Calculated properties

DFT (LDA) predicts that the point defect Zn_In (site 2 of 2) in rhombohedral Bi3 In1 O6 in R-3, no. 148 (substituted fraction x = 1/4) has a net spin moment of the cell of 0.981 μB and a largest spin moment on one atom of 0.073 μB. PBEsol+SOC predicts that the point defect V_Mg (q = 0) in hexagonal Mg1 O2 Zn1 in P6_3mc, no. 186 (cell size N_atoms = 32) has a net spin moment of the cell of 1.993 μB, a largest spin moment on one atom of 0.392 μB and a largest orbital moment on one atom, in size of 0.006 μB. r2SCAN+rVV10 gives the point defect Co_Zr in monoclinic S3 Zr1 in P2_1/m, no. 11 (substituted fraction x = 1/8) a net spin moment of the cell of 1 μB and a largest spin moment on one atom of 1.547 μB. TPSS predicts that Mo substituting for Ta in Ta2O5 in Cmmm (25% Mo) has a net spin moment of the cell of 0.920 μB and a largest spin moment on one atom of 0.746 μB. SCAN+rVV10 gives the point defect Cr_Ca (10-fold site) in orthorhombic Ca3 O1 Si1 in Imma, no. 74 (x_Cr = 4.17%) a net spin moment of the cell of 4.074 μB and a largest spin moment on one atom of 3.834 μB. vdW-DF-cx gives a neutral F interstitial in RuGaF6 in R-3 (32-atom cell) a net spin moment of the cell of 3 μB and a largest spin moment on one atom of 0.835 μB. r2SCAN+rVV10 predicts that the point defect Cu_Pb (site 2 of 2) in orthorhombic O4 Pb3 in Pbam, no. 55 (substituted fraction x = 1/12) has a net spin moment of the cell of 1 μB and a largest spin moment on one atom of 0.618 μB. PBEsol+U predicts that Cd substituting for In in InGaAl2O6 in R-3 (1 in 4) has a net spin moment of the cell of 0.999 μB and a largest spin moment on one atom of 0.100 μB.